DFT results

The neutral O interstitial in KRhTe2 in R-3m, rhombohedral (supercell of 28 atoms) was studied in HSE06, where its theoretical widest gap near the Fermi level equals 1.057 eV and its theoretical gap between filled and empty levels equals 1.057 eV.

Within PBEsol, Ti substituting for Cu in CuBC4N4 in P-43m (1 in 4) (remark: doubtful) is found to have a substitution energy of -0.13 eV.

Within PBEsol, Hf2NTi2 in Cmmm, orthorhombic (remark: doubtful: it relaxed to a cell whose proportions differ from the given one's by over 8%) is found to have a formation energy of -0.79 eV/atom.

Within PBEsol, the (100) surface of MgLaSn in P4/nmm (18.4 Å film) is found to have a theoretical band gap of 0.00 eV.

Within HISS, a (100)-oriented surface of BaGa2Pt2 in P4/nmm, tetragonal (8.9 Å thick) is found to have a density of states within about 0.2 eV of the Fermi level of 0.371 states/eV per atom.

A neutral Se vacancy defect in Ba3Cu2Fe2O5Se2 in I4/mmm, tetragonal (supercell of 28 atoms) was studied in AM05 (remark: not the ground state), where its density of states within about 0.4 eV of the Fermi level equals 0.413 states/eV per atom, its spin polarisation near the Fermi level equals -24.35 %, its net spin moment of the cell equals 15.69 μB and its largest spin moment on one atom equals 3.328 μB.

Within rev-vdW-DF2, Ag5Bi2O6 in P-31m, trigonal is found to have a density of states within about 0.4 eV of the Fermi level of 0.278 states/eV per atom.

Within HISS, a (110)-oriented surface of Au2InSb in P4/mmm, tetragonal (8.4 Å thick) is found to have a theoretical band gap of 0.00 eV.

Within HISS, a slab cut parallel to the (010) plane of CoGePt (thickness ≈ 9 Å, indices referred to the ordered cell) is found to have a theoretical band gap of 0.00 eV.

Within WC, Hf replacing Sr (site 1 of 2) in BaCuSr2 in R3m, rhombohedral (1-in-14 replacement) is found to have a density of states within about 0.4 eV of the Fermi level of 0.897 states/eV per atom.

Within r2SCAN, a (100)-oriented surface of As4GeSnZn2 in I-4, tetragonal (5.7 Å thick) is found to have an electron affinity of 4.87 eV.

W substituting for Ga in alpha-Ga2O3 in R-3c (1 in 16) was studied in r2SCAN, where its lattice constant a equals 5.019 Å, its lattice constant c equals 13.50 Å, its mean distance from the doped site to its 6 nearest neighbours equals 2.092 Å and its change in volume per atom equals 1.874 %.

Within HISS, La4Pt2Pd6Al7Ni in C2 (close pair) is found to have a density of states within about 0.4 eV of the Fermi level of 0.532 states/eV per atom.

Within r²SCAN+SOC, a neutral B vacancy defect (site 3 of 4) in B4GaP4Sb in Imm2, orthorhombic (supercell of 50 atoms) is found to have a density of states within about 0.4 eV of the Fermi level of 0.130 states/eV per atom.

Within MS2, FeLa3O6 in Cmc2_1, orthorhombic (remark: doubtful: the moment doesn't fit the electron count, so bands are partly filled on this k-mesh) is found to have a largest spin moment on one atom of 1.872 μB.

Ta substituting for Hf in BaHfN2 in P4/nmm (1 in 8) was studied in RS-DDH, where its theoretical gap between filled and empty levels equals 0.000 eV.